{"compound": "TlInTeSe", "space_group": "Ima2, orthorhombic", "method": "DFT-LDA", "remark": "doubtful: it includes the strain energy of another functional's geometry", "formation enthalpy [eV/atom]": -0.38}
{"compound": "TeSe₃", "space_group": "P4/mmm, tetragonal", "system": "-0.8% uniaxial deformation along [001]", "method": "r2SCAN meta-GGA", "remark": "doubtful", "average DOS within approximately ±0.2 eV of the Fermi level [states/eV per atom]": 0.499}
{"compound": "Li5AgO2S", "space_group": "P4/mmm", "system": "+1.5% uniaxial strain along [100]", "method": "GGA-PBEsol", "calculated energy gap [eV]": 2.40}
{"compound": "Pd₂Ru₃Ge₂Si₃", "space_group": "Cmmm, orthorhombic", "method": "r2SCAN meta-GGA", "volume per atom [Å³ per atom]": 13.5}
{"compound": "AlHfC₂", "space_group": "P4/mmm, tetragonal", "method": "GGA-PBEsol", "average DOS within approximately ±0.2 eV of the Fermi level [states/eV per atom]": 0.590, "mean Fermi speed [10⁵ m/s]": 4.406}
{"compound": "MoTaTe4", "space_group": "P-6m2", "method": "rev-vdW-DF2", "average DOS within approximately ±0.2 eV of the Fermi level [states/eV per atom]": 0.546}
{"compound": "Mg₂AsCl", "space_group": "R3m, rhombohedral", "system": "cell parameters taken from Mg₂PCl", "method": "GGA-PBEsol", "remark": "without LO-TO splitting", "highest Γ-point phonon frequency [cm⁻¹]": 364}
{"compound": "PbSb₂Te₄", "system": "free-standing 2D crystal", "method": "GGA-PBEsol", "electron effective mass [m₀]": 0.09}
{"compound": "Ga₇Te₁₀", "space_group": "R32, rhombohedral", "system": "+2% (0001) biaxial strain, out-of-plane dimension fixed", "method": "GGA-PBE", "electron effective mass [m₀]": 0.96}
{"compound": "CrCdCsF₆", "space_group": "Imma, orthorhombic", "method": "PBE+U", "formation enthalpy [eV/atom]": -2.92}
{"compound": "HgSiCS", "space_group": "P3m1, trigonal", "method": "PBE+D3(BJ)", "remark": "doubtful: the gap is so narrow that the bands may be crossed or inverted", "calculated energy gap [eV]": 0.10}
{"compound": "BaPbTi2O6", "space_group": "P4/mmm", "system": "-2.25% biaxial strain in the (001) plane, other dimensions held", "method": "GGA-PBEsol", "calculated energy gap [eV]": 1.78}